Ca2AuSi2 (space group C2/m) by DFT (r2SCAN) -> bulk elastic modulus 45 GPa
ZrTi2O6 (space group P1) by r2SCAN+U -> bulk elastic modulus 180 GPa